| compound | symmetry | case | functional | remark | result |
|---|---|---|---|---|---|
| HfW2O8 | P2/c, #13 | (10-2)-oriented surface | DFT (r2SCAN) | perhaps lowered by a distortion | surface energy σ 0.48 J/m² |
| In10Sn6S21 | P1, #1 | - | the study of doping limits (r2SCAN, against HSE06's band edges) | - | n-type Fermi-level pinning position below the conduction band edge 0.51 eV; p-type dopability limit above the valence band edge 0.49 eV |
| Ca3PtAl8O16 | Cm, #8 | - | hybrid DFT (HSE06) | - | computed band gap E_g 3.56 eV |
| BaS3 | P21212, #18 | (120)-oriented surface | r2SCAN+rVV10 | - | surface energy σ 0.45 J/m² |